Formula & System & Functional & Remark & Result \\
\hline
diamond cubic Si & Pt$_\text{Si}$–Li$_\text{i}$ center, charge 0, spin 1/2, about C1 symmetry, nucleus: Si with 3 Si at 2.35 to 2.38 Å, 1 Pt at 2.36 Å and 1 Li at 2.67 Å, 2.36 Å from the atom with the most spin & HSE06 & the ground state is unsure & net spin on the atom (in its Voronoi cell) 0.174 electrons; net s spin on the atom (in its PAW sphere) 0.012 electrons; net p spin on the atom (in its PAW sphere) 0.062 electrons; net d spin on the atom (in its PAW sphere) 0.001 electrons \\
reaction Al(N(CH3)2)Cl2* → Al(N(CH3)2)Cl* + Cl* on Al/Cu-terminated η2-CuAl(001) (axes b < c < a) & - & rev-vdW-DF2 & this method puts whole depositions too far uphill & reaction energy (each species adsorbed separately) 0.03 eV \\
In-Ga-Zn oxide (amorphous, 1:4:1 metal atomic ratio) & O atom (bonded to 1 In, 2 Ga and 1 Zn; to 1 In, 1 Ga and 1 Zn without the defect; 3.13 Å from the defect) at an O vacancy (charge 0; the missing O was bonded to 3 Ga; nearest metals Ga at 1.5 Å, Ga at 1.6 Å, Ga at 2.6 Å, Ga at 3.5 Å and Zn at 3.5 Å) & r2SCAN & such values missed their lab check; a learned potential made the glass & quadrupole coupling C_Q of ¹⁷O 2.52 MHz; field-gradient asymmetry η 0.88 \\
AlClF$_2$(ads) → AlF$_2$(ads) + Cl(ads) on RuAl(110) with mixed Al/Ru termination & - & rev-vdW-DF2 & - & Al-Cl distance in the transition state (breaking bond) 2.54 Å; magnitude of the transition state's imaginary frequency (rigid slab) 95 cm-1; net Bader charge on the adsorbate in the transition state -0.21 e; zero-point correction to the forward barrier -0.02 eV \\
surface reaction Ir(CH$_2$CHCH$_2$)$_3$_ads → Ir(CH$_2$CHCH$_2$)$_2$(CH$_2$CHCH)_ads + H_ads on Ir(211) with 7.7 × 10¹⁴ cm⁻² of preadsorbed CO & slab cell with a surface area of 1.82 nm² & rev-vdW-DF2 & this method missed its lab check on clean surfaces' barriers & activation barrier from the adsorbed reactant 0.74 eV; energy of the transition state less that on the clean surface, both relative to the gas 3.59 eV \\
amorphous Ga-Zn mixed oxide with a molar Ga-to-Zn ratio of 1:1 & O atom (bonded to 1 Ga and 3 Zn at 1.83 to 2.31 Å), pristine structure from quench run 3 & LAK on r²SCAN geometries & such values missed their lab check; a learned potential made the glass & quadrupole coupling C_Q of ¹⁷O -3.59 MHz \\
Mg diffusion along the coincidence interface of Cu(111) with N-terminated TiN(111) & matched at 4:3 surface cells, rotated by 30°, TiN strained by -2.4% and -2.4% & RPBE & the same calculation in r2SCAN missed its lab check; an idealized interface & energy of the substitutional Mg above the most stable state of Mg there 0.10 eV; energy of the pair of substitutional Mg and a vacancy on Cu sites above the most stable state of Mg there 0.00 eV \\
Hhfac adsorbed on Rh(100) & Hhfac: hexafluoroacetylacetone (enol) & optB88-vdW//rev-vdW-DF2 & the same calculation in rev-vdW-DF2 missed its lab check on binding energies & harmonic free energy of adsorption at 10 Pa (200 °C) -0.99 eV; harmonic free energy of adsorption at 10 Pa (300 °C) -0.68 eV; harmonic free energy of adsorption at 10 Pa (400 °C) -0.37 eV \\